complex of MoH3Cl2 with AlH2Cl formed when MoH2Cl3 and AlH3 exchange ligands in the gas phase, spin doublet
functional: PW6B95-D3(BJ)//ωB97X-D3(BJ) (ωB97X-V for some structures)
remark: not checked against measurements
enthalpy at 298 K relative to the separated reactants: -195.5 kJ/mol

the reactant complex of the gas-phase protolysis Nb((CH3)3CN)(N(CH3)2)3 + (CH3)2NNH2 → Nb(CH3N(CH3)NH)((CH3)3CN)(N(CH3)2)2 + HN(CH3)2, singlet
functional: r²SCAN-D4//ωB97X-D3(BJ)
remark: not checked against measurements
enthalpy at 298 K relative to the separated reactants: -37.0 kJ/mol

an intermediate of the gas-phase ligand exchange MoO2(acac)2 + BH3 → MoH(O)2(acac) + BH2OC(CH3)(CHC(CH3)(O)), singlet, with both the old and the new bonds; acac: acetylacetonate
functional: r²SCAN-D4//ωB97X-D3(BJ)
remark: not checked against measurements
enthalpy at 298 K relative to the separated reactants: -49.7 kJ/mol

product complex of the gas-phase abstraction Cu(dmap)2 + OH → Cu(CH3N(CH3)CHCH(CH3)O)(dmap) + H2O, singlet; dmap: 1-dimethylamino-2-propoxide
functional: PW6B95-D3(BJ)//ωB97X-D3(BJ)
remark: not checked against measurements
enthalpy at 298 K relative to the separated reactants: -192.8 kJ/mol

reactant complex of the gas-phase protolysis Sn(N(CH3)2)4 + N2H4 → Sn(N(CH3)2)3(NH2NH) + HN(CH3)2, in the singlet electronic state
functional: r²SCAN-D4//ωB97X-D3(BJ)
remark: not checked against measurements
enthalpy at 298 K relative to the separated reactants: -29.9 kJ/mol

reactant complex of the gas-phase abstraction Rh(MeCp)(chd) + Cl → Rh(cyclo[C(CH2)CHCHCHCH])(chd) + HCl, doublet; chd: 1,3-cyclohexadiene
functional: ωB97M-V//ωB97X-D3(BJ)
remark: not checked against measurements
enthalpy at 298 K relative to the separated reactants: -195.5 kJ/mol

product complex in the WO(SiCl3)F3 + HF silylation channel of the gas-phase WOF4 + SiHCl3 reaction, in the singlet electronic state
functional: ωB97M-V//ωB97X-D3(BJ)
remark: not checked against measurements
enthalpy at 298 K relative to the separated reactants: 88.5 kJ/mol

the reactant complex of the gas-phase protolysis MoO(OH)2Cl2 + H2O → MoO(OH)3Cl + HCl, singlet
functional: PW6B95-D3(BJ)//ωB97X-D3(BJ)
remark: not checked against measurements
enthalpy at 298 K relative to the separated reactants: -40.0 kJ/mol

encounter complex for gas-phase conversion of PtF6 and In(CH3)3 into Pt(CH3)F5 and In(CH3)2F by ligand exchange, triplet state
functional: PBE0-D3(BJ)//ωB97X-D3(BJ)
remark: not checked against measurements; strong spin-orbit coupling is left out
enthalpy at 298 K relative to the separated reactants: -360.9 kJ/mol

reactant complex (RC) of the protolysis HfCl4(g) + CH3SH(g) → Hf(CH3S)Cl3(g) + HCl(g), in the singlet electronic state
functional: PW6B95-D3(BJ)//ωB97X-D3(BJ)
remark: not checked against measurements
enthalpy at 298 K relative to the separated reactants: -57.0 kJ/mol

an intermediate of the gas-phase ligand exchange Ni(CH2CHCH2)Cp + SiF4 → NiCpF + SiF3CH2CHCH2, singlet, with both the old and the new bonds
functional: PBE0-D3(BJ)//ωB97X-D3(BJ)
remark: not checked against measurements
enthalpy at 298 K relative to the separated reactants: 59.5 kJ/mol

reactant complex of the gas-phase ligand exchange Ru(Me-amd)2(CO)2 + AlCl3 → Ru(Me-amd)Cl(CO)2 + Al(Me-amd)Cl2, singlet; Me-amd: N,N'-dimethylacetamidinate
functional: PBE0-D3(BJ)//ωB97X-D3(BJ)
remark: not checked against measurements
enthalpy at 298 K relative to the separated reactants: -170.9 kJ/mol